Sr/Sn co-doped zinc-blende AlN (16.7% Sr and 16.7% Sn, as fractions of cation sites), stress-free, one quasi-random Al32Sr8Sn8N48 cell
functional: DFT (LDA)
remark: not checked against measurements
lattice constant a: 4.609 Å

tetragonal rutile SnO₂, Li interstitial
functional: DD-RSH-CAM + a hydrogenic model with r²SCAN's band mass
remark: a lower state may be missing; the host's gap may be too wide; this method missed its lab check
transition level above valence band (+1/0): 4.12 eV
transition level below conduction band (+1/0): 0.03 eV

cleavage of adsorbed cyclo[CH(SiH₂)CHCHCHCH] into adsorbed cyclopentadienyl and adsorbed SiH₂ on the Si-terminated NbSi₂(101̄2) surface
functional: optB88-vdW//rev-vdW-DF2
remark: the same calculation in rev-vdW-DF2 missed its lab check
activation barrier from the adsorbed reactant: 0.91 eV

Gd-doped polar orthorhombic ZrO₂ (Pca2₁) with Gd on 6.25% of cation sites and charge-compensating vacancies on 1.56% of O sites, (001) film at -1% biaxial strain, one quasi-random Zr30Gd2O63 cell, single domain, axis 1 the long one and 3 along the polarization as counted from fluorite
functional: DFT-PBEsol
remark: not checked against measurements
piezoelectric constant e31: 0.12 C/m²
piezoelectric constant e32: -1.56 C/m²
piezoelectric constant e15: 0.07 C/m²
piezoelectric constant e24: 1.01 C/m²

tetragonal (P42/nmc) Hf0.5Zr0.5O2 with Y on 6.25% of the cation sites, Ti on 3.12% of the cation sites and compensating vacancies on 1.56% of the O sites, stress-free, one quasi-random Zr15Hf14Y2TiO63 cell
functional: r²SCAN+rVV10
remark: not checked against measurements
mean optical permittivity: 4.91

amorphous multicomponent oxide with In, Ga and Zn cations in a mole ratio of 5:1:6, In atom (bonded to 6 O; 3.98 Å from the defect) at an O vacancy (charge 0; the missing O was bonded to 2 In and 2 Zn; nearest metals Zn at 2.1 Å, In at 2.3 Å, Zn at 2.3 Å, In at 2.5 Å and Zn at 2.9 Å)
functional: HSE06 on r²SCAN geometries
remark: such values missed their lab check, which had only other elements; a learned potential made the glass; it may ionize in a larger cell; the sign means little, as η is near 1
quadrupole coupling C_Q of ¹¹⁵In: -137 MHz

gaseous Zr(N(CH3)2)3(OSiH3)
functional: ωB97X-D3(BJ)
dipole moment: 1.87 D

crystalline germanium (Fd-3m) with 3.4×10²⁰ cm⁻³ of thallium impurities occupying 0.781% of the lattice sites, periodically repeated neutral dopants, lattice constants fixed at the undoped r2SCAN values, no SOC, L-point conduction band edge
functional: LAK on r²SCAN geometries
remark: the same calculation in HSE06 missed its lab check
theoretical change in the band gap (undoped host with as many holes in jellium): 0.002 eV
rise of the absorption edge (undoped host with as many holes in jellium): 0.408 eV
optical effective mass (undoped host with as many holes in jellium): 0.279 m_e
unscreened plasma energy (undoped host with as many holes in jellium): 1.30 eV

O substituting for Sn in free-standing monolayer SnO
functional: rev-vdW-DF2
remark: the same atoms are lower as another defect; depends on the cell's size; not checked against measurements
formation energy when neutral (from O2 gas and α-Sn): 3.46 eV
formation energy when neutral (Sn-rich): 6.08 eV
formation energy when neutral (O-rich): 0.83 eV

aqueous oxidation of the Si-Ge bond of SiH-Ge at a corner of a ten-atom cage cut from silicon and capped with H, as on a (111) face, with Si elsewhere (a cluster model of SiGe) by HO2⁻, 3 further explicit waters, etchant at 1 mol/L, multistep oxidation
functional: ωB97M-V/C-PCM//B3LYP-D4
remark: this method missed its lab check; the change with temperature is unreliable; ωB97M-V's barriers for Ge and SiGe are far above those from measured etch rates
log10 of the Eyring rate per bond in s⁻¹ (80 °C, 1 mol/L of etchant): 3.7

the gas-phase dissociative electron attachment e⁻ + ZnH(NH2) → ZnH⁻ + NH2
functional: r²SCAN-D4//ωB97X-D3(BJ)
remark: not checked against measurements
thermochemical threshold energy at 0 K: 2.70 eV

the reaction Ru(Me-amd)2(CO)2* → Ru(Me-amd)2(CO)* + CO* on Ru(0001) precovered with 10.1 H per nm², 1.59 nm² cell, Me-amd: N,N'-dimethylacetamidinate
functional: rev-vdW-DF2
remark: the search may have missed a lower arrangement of the layer
Ru-C distance in the transition state (breaking bond): 2.34 Å
magnitude of the transition state's imaginary frequency (rigid slab): 84 cm-1
net Bader charge on the adsorbate in the transition state: -0.54 e
zero-point correction to the forward barrier: 0.02 eV

Ni substituting for Al at the Σ7 (321)[-111] symmetric tilt grain boundary in CsCl-type NiAl, one antisite atom per 0.92 nm²
functional: DFT-r2SCAN
remark: not checked against measurements
Rice-Wang change in the work of separation per antisite atom (negative if embrittling) (antisite atom at its most stable site on either fracture surface): 0.58 eV
change in the work of separation per area (antisite atom at its most stable site on either fracture surface): 0.10 J/m²
free-surface segregation energy from a substitutional site in bulk NiAl (negative if bound) (antisite atom at its most stable site on either fracture surface): 0.06 eV

silicon dangling bond back-bonded to one oxygen and two germanium atoms near the interface of HfO₂/SiO₂ on Si₀.₇₅Ge₀.₂₅(001) biaxially strained to match silicon, 0.4 Å into the Si0.75Ge0.25 from interface 4, the lower (001) face of Si0.75Ge0.25 against SiO2, Fermi level at the VBM of Si0.75Ge0.25, against H2 molecules
functional: DFT-HSE06
remark: one site in one model; not checked against measurements
formation energy from the H-passivated site (charge +1): 1.41 eV
formation energy from the H-passivated site (charge 0): 1.38 eV
formation energy from the H-passivated site (charge -1): 2.07 eV

polar orthorhombic (Pca21) HfO2 with Ba on 3.12% of the cation sites and compensating vacancies on 1.56% of the O sites, (001) film at 0% biaxial strain, one quasi-random Hf31BaO63 cell, lowest unconstrained path found for polarization reversal in 32 formula units
functional: DFT-PBEsol
remark: not checked against measurements
switching barrier: 34.5 meV per formula unit

SiO2 on Si(001) (model 2), Si dangling bond (backed by three Si, a centre of the Pb family) near the interface, 1.2 Å into the Si from interface 2, total charge 0, reaction: Si-H + H′2 → Si-H′ + HH′
functional: HISS
remark: one path at one site in one model; the same calculation in HSE06 missed its lab check
energy of the transition state relative to the neutral passivated site alone and H2 in the gas: 3.04 eV
energy of the final state relative to the neutral passivated site alone and H2 in the gas: 0.31 eV

aqueous conversion of [Ti(C4H4O6)(OH)2(H2O)2] (distorted octahedral, singlet, ligand bound by 1 alcohol O and 1 carboxyl O, protonated at alcohol O and carboxyl O) to [Ti(C4H4O6)(OH)2(H2O)] (octahedral, singlet, ligand bound by 1 alcohol OH and 2 carboxyl O, protonated at alcohol O and coordinated alcohol O), balanced by liquid water; ligand, in any protonation state: L-tartrate
functional: LC-ωPBE-D3(BJ)/SMD//B3LYP-D4 with no outer waters
remark: not checked against measurements
standard Gibbs energy change at 25 °C: 5.0 kJ/mol

Cd-doped polar orthorhombic ZrO₂ (Pca2₁) with Cd on 6.25% of cation sites and charge-compensating vacancies on 3.12% of O sites, stress-free, one quasi-random Zr30Cd2O62 cell, single domain, axis 1 the long one and 3 along the polarization as counted from fluorite
functional: r²SCAN+rVV10
clamped-ion piezoelectric constant e33: 0.58 C/m²
internal-strain part of the piezoelectric constant e33: -1.84 C/m²
clamped-ion elastic constant C33: 402 GPa

beta-Si₃N₄ (P6₃/m, hexagonal), H interstitial complexed with substitutional C on the Si site, net spin 1 μB at charge -2 and 0 μB at charge -3, in a metastable form at charge -3
functional: DFT-r2SCAN
remark: it has rearranged away from the named sites; one charge is never the lowest (negative U); such values missed their lab check
relaxation energy (charge -2, from the geometry of charge -3): 1.73 eV
Huang Rhys factor (charge -2, from the geometry of charge -3): 32
effective phonon energy (charge -2, along the -2/-3 configuration coordinate): 49 meV
relaxation energy (charge -3, from the geometry of charge -2): 1.81 eV
Huang Rhys factor (charge -3, from the geometry of charge -2): 23
effective phonon energy (charge -3, along the -2/-3 configuration coordinate): 76 meV

alpha-quartz SiO₂, substitutional Sn on the Si site complexed with substitutional B on the Si site, charge 0, spin 1/2, about C1 symmetry, nucleus: Si with 4 O at 1.60 to 1.65 Å, 3.11 Å from the atom with the most spin
functional: DFT-HSE06
net spin on the atom (in its Voronoi cell): -0.001 electrons
net s spin on the atom (in its PAW sphere): -0.002 electrons
net p spin on the atom (in its PAW sphere): -0.004 electrons
net d spin on the atom (in its PAW sphere): 0.002 electrons

diamond cubic Si, C interstitial complexed with a substitutional B impurity, charge +1, C3v symmetry
functional: HSE06 at r²SCAN's lattice
remark: the structure may be metastable in r2SCAN
bond length B-C (at the defect, 64-site cell, one k-point): 1.419 Å

R-type WSe₂ homobilayer with AbA BcB stacking, under a vertical pressure of 2 GPa, sites lettered from the bottom, anions in capitals
functional: DFT (LDA)
remark: not checked against measurements
valence band maximum relative to the vacuum above: -5.094 eV
conduction band minimum relative to the vacuum above: -3.971 eV

indium zinc oxide (amorphous, 1 In per 1 Zn), O atom (bonded to 3 In and 1 Zn; 3.36 Å from the defect) at an O vacancy holding one H (charge +1; as H on metal; the missing O was bonded to 4 In; nearest metals In at 2.1 Å, In at 2.2 Å, In at 2.2 Å, In at 2.4 Å and Zn at 3.5 Å)
functional: DFT-r2SCAN
remark: not checked against measurements; a learned potential made the glass; without the cell's charged background, about 0.2 eV higher per unit of positive charge; with the core hole its sign may differ
initial-state O 1s binding-energy shift (relative to its element's mean in the defect-free film): -0.23 eV
initial-state O 1s binding-energy shift (relative to the same atom without the defect): -0.02 eV

dissociation of gaseous Pt(CO)₂(PH₃) into Pt(CO)(PH₃) and CO
functional: r²SCAN-D4//ωB97X-D3(BJ)
remark: not checked against measurements
bond dissociation energy at 0 K: 1.31 eV